First-principles data

Calculations on AgInS$_2$ [P3m1, trigonal] with HSE06 yield a calculated band gap of 0.0 eV. When AgInS2 (chalcopyrite, I-42d) is measured, the band gap is 1.9 eV (direct, at unspecified low temperature, electroreflectance).
Calculations on As$_3$Cd$_2$NaZn$_2$ [R$\bar{3}$m, rhombohedral] with r2SCAN yield a calculated band gap of 0.2 eV.
Calculations on orthorhombic Rb₂LiAlAs₂ [Ibam] with r²SCAN+rVV10 yield a calculated band gap of 1.9 eV.
With HSE06, we obtain for KO$_4$Os [I4$_1$/a, tetragonal] a calculated band gap of 1.8 eV.
Calculations on B$_6$MgO$_{12}$Ra$_2$ [R$\bar{3}$, rhombohedral] with HSE06 yield a calculated band gap of 6.8 eV.
With HSE06, we obtain for La2ZnPdO6 [P21/c] a calculated band gap of 2.9 eV.
Calculations on O$_7$ReSm$_3$ [Amm2, orthorhombic] with HSE06 (remark: 4f levels left out) yield a calculated band gap of 1.7 eV.
With HSE06, we obtain for FeGa$_2$S$_2$Se$_2$ [C2, monoclinic] a calculated band gap of 2.7 eV.
Calculations on Nb2Ir2InBi [I-42d] with r2SCAN yield a calculated band gap of 0.6 eV.
With HSE06, we obtain for Ba$_2$Br$_2$Te [P$\bar{3}$m1, trigonal] a calculated band gap of 3.7 eV.
Calculations on Ge2SiAs3 [C2/m] with HSE06 yield a calculated band gap of 1.1 eV.
With r2SCAN, we obtain for Ce$_4$NpO$_{10}$ [I4/mmm, tetragonal] a calculated band gap of 0.3 eV.
With HSE06, we obtain for Ge$_2$Nb$_2$Ru$_3$ [R3m, rhombohedral] a calculated band gap of 0.7 eV.
Calculations on Cl$_2$GeI$_2$K$_2$ [I4/mmm, tetragonal] with r²SCAN+rVV10 yield a calculated band gap of 1.6 eV.
Calculations on ordered Y$_2$Sn$_{0.5}$Ge$_{0.5}$Te [I$\bar{4}$m2, tetragonal] with HSE06 yield a calculated band gap of 0.0 eV.
Calculations on Ag2TeSe [P1] with HSE06 yield a calculated band gap of 0.0 eV.
Calculations on MgO$_8$RbS$_2$ [P$\bar{3}$, trigonal] with HSE06 yield a calculated band gap of 0.0 eV.
With r2SCAN, we obtain for TaVW$_{14}$ [Cmmm, orthorhombic] a calculated band gap of 0.0 eV.
With HSE06, we obtain for BrF$_2$RbSn [P2$_1$/m, monoclinic] a calculated band gap of 3.9 eV.
With r2SCAN, we obtain for Cs3KAu4 [Pmmm] a calculated band gap of 0.8 eV.
With HSE06, we obtain for FeInO$_6$Zn$_3$ [R3m, rhombohedral] a calculated band gap of 3.1 eV.
With r²SCAN+rVV10, we obtain for ordered PbI$_{0.75}$Br$_{1.25}$ [P3m1, trigonal] a calculated band gap of 2.6 eV.
With HSE06, we obtain for B$_3$GeO$_7$Rb [Pna2$_1$, orthorhombic] a calculated band gap of 6.7 eV.
Calculations on SrLaOsO6 [P-31c] with r2SCAN yield a calculated band gap of 0.0 eV.